Simulation summary

the reaction Rh(cod)* → Rh(cyclo[CH2CH2CHCHCH2CHCHCH])* + H* on Rh(100), cod: 1,5-cyclooctadiene
functional: harmonic transition-state theory on optB88-vdW//rev-vdW-DF2
remark: the same calculation in rev-vdW-DF2 missed its lab check on barriers
log10 of the forward rate constant in s⁻¹ (200 °C): 3.9
log10 of the forward rate constant in s⁻¹ (300 °C): 5.4
log10 of the forward rate constant in s⁻¹ (400 °C): 6.4
log10 of the backward rate constant in s⁻¹ (300 °C, per site at unit coverages): 5.8

the reaction Ir(EtCp)(chd)* → Ir(chd)* + (EtCp)* on Ir(211), chd: 1,3-cyclohexadiene
functional: harmonic transition-state theory on optB88-vdW//rev-vdW-DF2
remark: the same calculation in rev-vdW-DF2 missed its lab check on barriers; an adsorbate's ring lies on the surface, and has nearly left its metal
log10 of the forward rate constant in s⁻¹ (200 °C): 12.0
log10 of the forward rate constant in s⁻¹ (300 °C): 12.1
log10 of the forward rate constant in s⁻¹ (400 °C): 12.3